Calculated properties

hydroxylated (101) surface of α-cristobalite SiO2, 4.9 OH nm⁻², all single silanols, reaction Hf-O-H* + GaMe3 → Hf-O-GaMe2* + CH4 (next cycle's ligand exchange; following O-H* + HfCl4 → O-HfCl3* + HCl and then O-HfCl3* + H2O → O-HfCl2(OH)* + HCl and then O-HfCl2(OH)* + H2O → O-HfCl(OH)2* + HCl and then O-HfCl(OH)2* + H2O → O-Hf(OH)3* + HCl; the grafted Hf is bonded to one O and one OH of the surface), surface supercell of 1.63 nm² | HSE06-D3(BJ)//r²SCAN+rVV10 (remark: not checked against measurements) | adsorption energy before reaction (negative if bound): -0.87 eV | reaction energy (from the separated reactants to the separated products): -1.40 eV | reaction energy (from the separated reactants to the separated products, at the best site found): -1.51 eV | reaction energy (from the separated reactants to the adsorbed products, before desorption): -1.52 eV | desorption energy of the gaseous product: 0.12 eV
MoO2Cl2/W(110), clean surface, molecular adsorption, coverage 0.88 nm⁻² | r²SCAN+rVV10 (remark: this method missed its lab check; partly dissociated, with a bond stretched by over 18%; at best metastable, as a reacted form is lower in r2SCAN+rVV10) | adsorption energy (negative if bound): -5.19 eV
InGaZnO4 (IGZO) (P2/m), Zn-site Li paired with an interstitial H atom, Ga/Zn row ordering, q = 0 | r2SCAN meta-GGA | Bader charge of O (one atom 1.4 Å from the defect's centre): -1.35 e | Bader charge of O (one atom 1.7 Å from the defect's centre): -1.30 e | Bader charge of O (mean over 2 atoms 2.4 Å from the defect's centre): -1.33 e | Bader charge of O (one atom 2.6 Å from the defect's centre): -1.31 e | Bader charge of Ga (one atom 2.9 Å from the defect's centre): 1.94 e | Bader charge of Zn (one atom 2.9 Å from the defect's centre): 1.34 e
bare Ru(0001), reaction C3H7ClSi* → C3H7* + ClSi* at a full inhibitor layer of trichloro(propyl)silane (bound by Si(nPr)Cl3 → SiC3H7Cl* + 2 Cl*; 1.3 per nm²), 1.57 nm² cell | r²SCAN+rVV10 (remark: this method missed its lab check on layers' densities and losses; the products may lie far above their lowest places) | reaction energy (to the adsorbed products): 0.27 eV
dissociative ionization of gaseous BCl(OH)2 by electron impact to give BCl(OH) + OH⁺ + 2 e⁻ | B2GP-PLYP-D3(BJ)//ωB97X-D3(BJ) (remark: not checked against measurements) | thermochemical threshold energy at 0 K: 19.16 eV
TiI3 on Si/Ti-terminated Ti5Si3(0001) | rev-vdW-DF2 | shortest bond from adsorbate Ti to surface Ti: 2.63 Å | shortest bond from adsorbate Ti to surface Si: 2.74 Å | shortest bond from adsorbate I to surface Ti: 2.78 Å | Ti-I bond length within the adsorbate: 2.83 Å
silver adatom on platinum (111) | transition-state theory on PBEsol with r²SCAN+rVV10's prefactor (remark: the same calculation in r2SCAN+rVV10 missed its lab check on barriers) | rate per path of hopping in the easiest direction (25 °C): 9.1e+09 s⁻¹ | rate per path of hopping in the easiest direction (100 °C): 2.6e+10 s⁻¹
bare C54-TiSi2(001), surface Ti atom (bonded to 8 Si, and to O of the adsorbate; level with the adsorbate-free surface's top heavy atom; one of 2 alike) beside intact adsorbed hexafluoroacetylacetone (enol), coverage 0.64 per nm² | r²SCAN ΔSCF on r²SCAN+rVV10 geometries (remark: its lab check passed, but had no case like this; the thin slab distorts; the surface is metastable, as it has a lower form; its calibration, in a metal, may not carry over) | core-level Ti 2p3/2 binding energy (from the Fermi level, calibrated to one measured line): 453.99 eV
parallel-stacked bilayer WSe2 in AbA BcB registry, out-of-plane pressure of 0.5 GPa, stacking labeled bottom to top, anions in uppercase | r²SCAN+rVV10 (remark: not checked against measurements) | electron transfer from the lower layer to the upper: 1.63 ×10¹² cm⁻²
reactant complex of the gas-phase protolysis Rh(acac)(cod) + CH3OH → Rh(CH3O)(cod) + Hacac, singlet; Hacac: acetylacetone (enol), acac: acetylacetonate, cod: 1,5-cyclooctadiene | ωB97X-D3(BJ) | Rh-O distance (bond that the reaction breaks): 2.05 Å | Rh-O Mayer bond order (bond that the reaction breaks): 0.66 | H-O distance (bond that the reaction breaks): 0.97 Å | H-O Mayer bond order (bond that the reaction breaks): 0.94 | Rh-O distance (bond that the reaction forms): 3.85 Å | Rh-O Mayer bond order (bond that the reaction forms): 0.00
amorphous InGaZnO_x (In/Ga/Zn molar ratio 1/1/2), O atom (neighbours Zn at 1.84 Å (which has 3 O), Zn at 1.97 Å (4 O), Zn at 1.98 Å (5 O); 3.31 Å from the defect) at an O vacancy (charge +1; the missing O was bonded to 2 In and 2 Zn; nearest metals Zn at 2.0 Å, In at 2.1 Å, In at 2.3 Å, Zn at 2.4 Å and In at 3.2 Å) | LAK on r²SCAN geometries (remark: not checked against measurements; a learned potential made the glass; this form is never the stable one in HSE06) | isotropic ¹⁷O hyperfine coupling: -29.8 MHz | principal ¹⁷O hyperfine value (smallest in size): -19.8 MHz | principal ¹⁷O hyperfine value (middle in size): -20.2 MHz | principal ¹⁷O hyperfine value (largest in size): -49.5 MHz
Mo(110) precovered with 0.5 ML O in threefold hollow sites (2×1), with 7.2 Cl/nm² then adsorbed, removal of one surface atom as MoOCl4(g), cell area 1.12 nm² | r²SCAN+rVV10 (remark: not checked against measurements; a rebuilt layer, which a real surface needn't reach; an upper bound) | removal energy (at the easiest site found, with any ligands taken from the surface): 5.94 eV
Al on Ti's site in a stack of amorphous Al2O3 between TiN(001) electrodes, in the electrode's outer plane at interface 1, at a site bonded to 5 N + 1 O, 8.6×10¹³ per cm² | HSE06 hybrid DFT (remark: one site in one model; only its sign was checked against measurements) | shift of the electron barrier (positive if the effective work function rises): -0.05 eV
single gas-phase pair of neutral F and Ge atoms, head-on approach along the lowest potential curve found, at the stated c.m. energy | scalar-relativistic r²SCAN (remark: not checked against measurements) | distance of closest approach (at 1 eV): 1.304 Å | distance of closest approach (at 3 eV): 1.263 Å | distance of closest approach (at 10 eV): 1.169 Å | distance of closest approach (at 30 eV): 1.028 Å | distance of closest approach (at 100 eV): 0.830 Å | distance of closest approach (at 300 eV): 0.615 Å
the gas-phase insertion RhCl(CO)2 + SiF2 → Rh(SiClF2)(CO)2 | transition-state theory with Eckart tunneling on PBE0-D3(BJ)//ωB97X-D3(BJ) (remark: the same calculation in ωB97M-V missed its lab check on rates; in ωB97M-V at 300 °C it's limited by collisions, so only an upper bound; overstated, as the saddle lies below the reactants; may be far slower at low pressure) | log10 of the rate constant in cm³ molecule⁻¹ s⁻¹ (100 °C, high-pressure limit): -9.5 | log10 of the rate constant in cm³ molecule⁻¹ s⁻¹ (200 °C, high-pressure limit): -9.5 | log10 of the rate constant in cm³ molecule⁻¹ s⁻¹ (300 °C, high-pressure limit): -9.4 | log10 of the rate constant in cm³ molecule⁻¹ s⁻¹ (400 °C, high-pressure limit): -9.4
phosphorus at the coincidence interface of iridium (111) with silicon-terminated 3C-SiC(111), areal solute density 1/0.77 nm⁻², commensurate 4:3 surface cells, θ = 30°, ε(SiC) = 1.9%, 1.9% | r2SCAN meta-GGA (remark: not checked against measurements; an idealized interface, with no sites tried inside the SiC; the conductor would break within itself first) | free-surface segregation energy from a substitutional site in bulk Ir (negative if bound) (solute on the Ir fracture surface): -3.61 eV